Computed values

* amorphous oxide of Ga and Zn in the atomic ratio 1:2, O atom (bonded to 1 Ga and 3 Zn; 3.24 Å from the defect) at an O vacancy holding one H (charge +1; as H on metal; the missing O was bonded to 2 Ga and 1 Zn; nearest metals Ga at 1.7 Å, Zn at 2.9 Å, Ga at 3.0 Å, Zn at 3.4 Å and Zn at 3.4 Å): HSE06 on r2SCAN geometries (remark: such values missed their lab check; a learned potential made the glass) quadrupole coupling C_Q of ¹⁷O 3.37 MHz
* Cu2O(100) with 5.6 bridging OH/nm² (model of native copper oxide), bis(ethylcyclopentadienyl)ruthenium adsorbed on a full inhibitor layer of acetic acid (bound by AcOH + OH* → C2H3O2* + H2O; 5.6 per nm²), less one molecule per cell,, 1.43 nm² cell: transition-state theory on HSE06-D3(BJ)//r2SCAN+rVV10 (remark: not checked against measurements; with estimated vibrations) Arrhenius activation energy of molecular desorption (250 °C) 0.68 eV, log10 of the rate constant of molecular desorption in s⁻¹ (150 °C) 10.1, log10 of the rate constant of molecular desorption in s⁻¹ (250 °C) 11.7, log10 of the rate constant of molecular desorption in s⁻¹ (350 °C) 12.7
* adsorbate-free Ru (0001) facet, Cl atom (bonded to Si; one of 4 alike) of intact adsorbed Si2Cl6, coverage 0.99 per nm²: PBEsol ΔSCF on r2SCAN+rVV10 geometries (remark: its lab check passed, but had no case like this; at best metastable, as a reacted form is lower; a charge-transfer final state, so the main line may lie higher) core-level Cl 2p3/2 binding energy (from the Fermi level, calibrated to one measured line) 200.27 eV
* non-crystalline SiBCN with 8 atom % H (represented by Si28B24N54C8H10), reaction B-C + NH3 → B-NH2 + H-C of one molecule with one B-C bond, at one 1.55 Å bond picked as typical, with the attacked B bonded to 2 N and 1 C, and the leaving C to 2 B and 2 Si at angles of 99°, 111° and 118° to the bond, at the transition state: r2SCAN+rVV10 (remark: the glass is a bond-switching model) imaginary wavenumber with the rest of the glass held still 1304 cm-1, distance from the attacked B to the leaving C 2.06 Å, distance from the attacked B to the molecule's N 1.53 Å, distance from the molecule's N to the transferred H 1.36 Å, distance from the leaving C to the transferred H 1.36 Å
* pair of neutral Mn and Os atoms in vacuum, lowest electronic state found, classical scattering by the repulsive part of the potential, by centre-of-mass energy: scalar-relativistic ωB97M-V (remark: not checked against measurements) momentum-transfer cross section (at 100 eV) 3.91 Å², momentum-transfer cross section (at 300 eV) 2.62 Å², momentum-transfer cross section (at 1000 eV) 1.54 Å², momentum-transfer cross section (at 3000 eV) 0.857 Å²
* amorphous phase of Si4O5N2, reaction Si-N + HF → Si-F + H-N of one molecule with one Si-N bond, at one 1.62 Å bond picked for a low transition state, with the attacked Si bonded to 4 N, and the leaving N to 2 Si at an angle of 142° to the bond: r2SCAN+rVV10 (remark: this method missed its lab check on reaction energies; a learned potential made the glass; the attacked bond doesn't fully break) reaction energy (from the free gas and the empty glass, negative if favourable) -1.65 eV
* the fcc Ir(111) / 7 atomic planes of N-terminated rock-salt TiN(111) / fcc Ir(111) junction, listed from the bottom up, matched at 16:13:16 surface cells, strained by up to 0.5%, each crystal's close-packed rows turned from the last one's by 14° then 14°, the two leads twinned: RPBE (remark: the same calculation in r2SCAN missed its lab check; an idealized interface; a lower structure may exist) work of adhesion (between the lower Ir and the TiN) 1.11 J/m², work of adhesion (between the TiN and the upper Ir) 1.15 J/m²
* bare Mo(110), trimethylindium adsorbed on a full inhibitor layer of aniline (bound by aniline → C6H6N* + ½ H2; 2.6 per nm²), less one molecule per cell,, 1.54 nm² cell, gas at 10 Pa: transition-state theory on rev-vdW-DF2//r2SCAN+rVV10 (remark: not checked against measurements; with estimated vibrations) log10 of the equilibrium fractional coverage by the intact molecule, ignoring reactions (250 °C) 0.0
* MoSi2 (I4/mmm), (001) surface plane, outer planes as cut: Si/Si/Mo/Si at depths of 0.0/1.3/2.6/3.9 Å, axes: 3.2 × 3.2 × 7.9 Å: optB88-vdW//rev-vdW-DF2 (remark: not checked against measurements) surface energy (at mid-range chemical potentials) 2.92 J/m²
* H2(ads) → 2 H(ads) on Rh(111): RPBE//rev-vdW-DF2 (remark: not checked against measurements) reaction energy (each species adsorbed separately) -0.53 eV
* reaction Ir(acac)3* + H* → Ir(acac)2* + Hacac* on Al/Ir-terminated IrAl(110), Hacac: acetylacetone (enol), acac: acetylacetonate: RPBE//rev-vdW-DF2 (remark: the path may rise further; only an estimate, as no saddle converged) activation barrier from the separately adsorbed reactants 1.53 eV
* TiAl3 (I4/mmm), isolated [100] nanowire with a diameter of 0.46 nm, made, D022 structure, 4 atoms per repeat, as Al3Ti: PBEsol on rescaled r2SCAN geometries (remark: functionals differ widely on its moments) largest atomic magnetic moment 0.36 μB, lowest atomic magnetic moment (negative if opposed to the largest) 0.00 μB, net sum of the atomic magnetic moments (per 4-atom cell) 0.40 μB
* InGaZnO4 (amorphous), O atom (bonded to 2 In, 1 Ga and 1 Zn; 3.13 Å from the defect) at an O vacancy (charge 0; the missing O was bonded to 1 In, 1 Ga and 1 Zn; nearest metals Zn at 1.6 Å, Ga at 1.9 Å, In at 1.9 Å, Ga at 2.6 Å and Ga at 3.0 Å): r²SCAN (remark: not checked against measurements; a learned potential made the glass; with the core hole its sign may differ) initial-state O 1s binding-energy shift (relative to its element's mean in the defect-free film) -0.01 eV, initial-state O 1s binding-energy shift (relative to the same atom without the defect) -0.03 eV
* Co6LiGe6 (P6/mmm), r2SCAN structure: r²SCAN product ρλ of resistivity and mean free path (constant mean free path, along a) 40.6 ×10⁻¹⁶ Ω m², product ρλ of resistivity and mean free path (constant mean free path, along c) 6.80 ×10⁻¹⁶ Ω m², product ρλ of resistivity and mean free path (constant mean free path, from the conductivity's mean over directions) 15.3 ×10⁻¹⁶ Ω m²
* rutile TiO2, (110) film clamped to the lattice of RuO2, space group Cmm2, the ideal rutile cell's axes a ≤ b: GGA-PBEsol (remark: not checked against measurements) lattice constant a 4.506 Å, lattice constant b 4.506 Å, lattice constant c 3.094 Å, volume per formula unit 31.40 Å³, largest deviation of a cell angle from 90° 1.0 degrees
* a single F adatom on Cu(110): transition-state theory on r2SCAN+rVV10 (remark: this method missed its lab check on barriers) rate per path of hopping in the easiest direction (25 °C) 5.3e+06 s⁻¹, rate per path of hopping in the easiest direction (100 °C) 8.7e+07 s⁻¹, rate per path of hopping in the easiest direction (250 °C) 2.2e+09 s⁻¹, rate per path of hopping in the easiest direction (400 °C) 1.3e+10 s⁻¹